- amorphous In-Ga-O with In:Ga = 2:1, O atom (bonded to 2 In and 2 Ga; 3.63 Å from the defect) at an O vacancy holding one H (charge -1; as H on metal; the missing O was bonded to 2 In and 1 Ga; nearest metals Ga at 1.5 Å, In at 2.0 Å, In at 2.6 Å, In at 3.2 Å and Ga at 3.2 Å): r2SCAN meta-GGA (remark: such values missed their lab check; a learned potential made the glass; it may ionize in a larger cell; metals trap two of the electrons, and in HSE06 such forms are almost never as stable as charge +1; the sign means little, as η is near 1) quadrupole coupling C_Q of ¹⁷O 2.02 MHz, field-gradient asymmetry η 0.98
- amorphous Ga-Zn oxide (Ga:Zn = 1:1), O atom (bonded to 1 Ga and 3 Zn; to 1 Ga and 2 Zn without the defect; 3.88 Å from the defect) at an O vacancy holding one H (charge -1; as H on metal; the missing O was bonded to 2 Ga and 1 Zn; nearest metals Ga at 1.7 Å, Ga at 2.0 Å, Zn at 2.2 Å, Ga at 3.6 Å and Ga at 3.6 Å): r2SCAN meta-GGA (remark: such values missed their lab check; a learned potential made the glass; metals trap two of the electrons) quadrupole coupling C_Q of ¹⁷O 2.67 MHz, field-gradient asymmetry η 0.22